Calculated properties

Formula, System, Theory, Remark, Result
pristine Cu(110), "ordered monolayer of the carboxylic acid C11H5F17O2 (R-COOH → RCOO* + ½ H2, R = 1H,1H,2H,2H-perfluorodecyl), grafting density 2.79 molecules/nm², 1 per simulation cell", optB88-vdW on rev-vdW-DF2 geometries, not checked against measurements; a thicker slab binds a little more weakly, "average reaction energy per adsorbate (uncoated surface and gas as reference, negative = favourable) -2.28 eV"
uncovered (110) surface of TiO2 with the rutile structure, "ordered monolayer of the thiol C11H25NS (R-SH → RS* + H*, R = 11-aminoundecyl, H* on a surface anion), grafting density 5.23 molecules/nm², 2 per simulation cell", BEEF-vdW on rev-vdW-DF2 geometries, "not checked against measurements; sensitive to the slab's thickness; not every molecule is bonded to the surface; protons moved, so the layer isn't quite the equation's product", "average reaction energy per adsorbate (uncoated surface and gas as reference, negative = favourable) -1.07 eV"
pristine MgO(100), "ordered monolayer of the phosphonic acid C12H27O3P (R-PO(OH)2 → RPO3H* + H*, R = dodecyl, H* on a surface anion), grafting density 4.55 molecules/nm², 2 per simulation cell", r²SCAN+rVV10 on rev-vdW-DF2 geometries, "not checked against measurements; protons moved, so the layer isn't quite the equation's product; the molecules pull a cation off the surface, and may etch it", "average reaction energy per adsorbate (uncoated surface and gas as reference, negative = favourable) -3.82 eV"
pristine Ir(111), "ordered monolayer of the thiol C6HF5S (R-SH → RS* + ½ H2, R = pentafluorophenyl), grafting density 2.62 molecules/nm², 1 per simulation cell", optB88-vdW on rev-vdW-DF2 geometries, "not checked against measurements; a thicker slab probably binds a little more strongly; a ring has leant over, and binds through its carbons", "average reaction energy per adsorbate (uncoated surface and gas as reference, negative = favourable) -2.02 eV"
pristine NiAl(110), "ordered monolayer of the amine C18H39N (R-NH2 → RNH2*, R = octadecyl), grafting density 3.46 molecules/nm², 2 per simulation cell", rev-vdW-DF2, not checked against measurements, "average reaction energy per adsorbate (uncoated surface and gas as reference, negative = favourable) -2.24 eV; area-normalised energy of reaction between the uncoated substrate and the vapour (negative when exothermic) -7.8 eV/nm²; work function of the unfunctionalized surface 4.91 eV"
bare Rh(111), "ordered monolayer of the sulfonic acid C8H18O3S (R-SO3H → RSO3* + ½ H2, R = octyl), 4.02 molecules per nm², 1 per cell", optB88-vdW on rev-vdW-DF2 geometries, not checked against measurements, "average reaction energy per adsorbate (uncoated surface and gas as reference, negative = favourable) -2.06 eV"
pristine W(110), "ordered monolayer of the phosphonic acid C6H2F5O3P (R-PO(OH)2 → RPO3H* + ½ H2, R = pentafluorophenyl), grafting density 4.04 molecules/nm², 2 per simulation cell", BEEF-vdW on rev-vdW-DF2 geometries, not checked against measurements, "average reaction energy per adsorbate (uncoated surface and gas as reference, negative = favourable) -2.53 eV; work function of the unfunctionalized surface 5.07 eV"
pristine Pt(111), "ordered monolayer of the carboxylic acid C8H8O2 (R-COOH → RCOO* + ½ H2, R = benzyl), grafting density 4.28 molecules/nm², 2 per simulation cell", optB88-vdW on rev-vdW-DF2 geometries, not checked against measurements, "average reaction energy per adsorbate (uncoated surface and gas as reference, negative = favourable) -0.89 eV"
hydroxylated monoclinic ZrO2(-111) surface carrying 4.5 bridging OH per nm², "ordered monolayer of the silanetriol C12H28O3Si (O-H* + R-Si(OH)3 → O-Si(OH)2R* + H2O, R = dodecyl), grafting density 4.51 molecules/nm², 2 per simulation cell", optB88-vdW on rev-vdW-DF2 geometries, not checked against measurements; the silanes aren't cross-linked; includes a rearrangement of the surface, "average reaction energy per adsorbate (uncoated surface and gas as reference, negative = favourable) -2.39 eV"
pristine GaN(10-10), "ordered monolayer of C6H6O (R-OH → RO* + H*, R = phenyl, H* on a surface anion), grafting density 3.04 molecules/nm², 1 per simulation cell", rev-vdW-DF2, not checked against measurements, "average reaction energy per adsorbate (uncoated surface and gas as reference, negative = favourable) -3.16 eV; area-normalised energy of reaction between the uncoated substrate and the vapour (negative when exothermic) -9.6 eV/nm²"
pristine Ni(111), "ordered monolayer of the phosphonic acid C18H39O3P (R-PO(OH)2 → RPO3H* + ½ H2, R = octadecyl), grafting density 3.21 molecules/nm², 1 per simulation cell", r²SCAN+rVV10 on rev-vdW-DF2 geometries, not checked against measurements, "average reaction energy per adsorbate (uncoated surface and gas as reference, negative = favourable) -3.32 eV; work function of the unfunctionalized surface 5.01 eV"
"bare tetragonal SrTiO3(001), SrO-ended", "ordered monolayer of the sulfonic acid C12H26O3S (R-SO3H → RSO3* + H*, R = dodecyl, H* on a surface anion), grafting density 4.95 molecules/nm², 3 per simulation cell", optB88-vdW on rev-vdW-DF2 geometries, not checked against measurements, "average reaction energy per adsorbate (uncoated surface and gas as reference, negative = favourable) -4.00 eV"
bare Ta(110), "ordered monolayer of the alkyne C14H26 (R-C≡CH → RCC* + ½ H2, R = dodecyl), 5.21 molecules per nm², 2 per cell", rev-vdW-DF2, not checked against measurements, "average reaction energy per adsorbate (uncoated surface and gas as reference, negative = favourable) -4.75 eV; area-normalised energy of reaction between the uncoated substrate and the vapour (negative when exothermic) -24.8 eV/nm²; work function of the unfunctionalized surface 5.02 eV"
"bare WC(0001), ending in W", "ordered monolayer of the thiol C10H5F17S (R-SH → RS* + ½ H2, R = 1H,1H,2H,2H-perfluorodecyl), grafting density 2.73 molecules/nm², 1 per simulation cell", r²SCAN+rVV10 on rev-vdW-DF2 geometries, not checked against measurements, "average reaction energy per adsorbate (uncoated surface and gas as reference, negative = favourable) -3.56 eV; work function of the unfunctionalized surface 5.15 eV"
pristine Co(0001), "ordered monolayer of the thiol C18H38S (R-SH → RS* + ½ H2, R = octadecyl), grafting density 3.81 molecules/nm², 1 per simulation cell", optB88-vdW on rev-vdW-DF2 geometries, not checked against measurements, "average reaction energy per adsorbate (uncoated surface and gas as reference, negative = favourable) -3.70 eV"
pristine Au(111), "ordered monolayer of the carboxylic acid C7H6O2 (R-COOH → RCOO* + ½ H2, R = phenyl), grafting density 4.58 molecules/nm², 2 per simulation cell", optB88-vdW on rev-vdW-DF2 geometries, not checked against measurements; without the herringbone reconstruction, "average reaction energy per adsorbate (uncoated surface and gas as reference, negative = favourable) -0.31 eV"
pristine RuAl(110), "ordered monolayer of the alcohol C10H5F17O (R-OH → RO* + ½ H2, R = 1H,1H,2H,2H-perfluorodecyl), grafting density 2.66 molecules/nm², 1 per simulation cell", optB88-vdW on rev-vdW-DF2 geometries, not checked against measurements; r2SCAN+rVV10's magnetism here may be an artefact, "average reaction energy per adsorbate (uncoated surface and gas as reference, negative = favourable) -2.18 eV"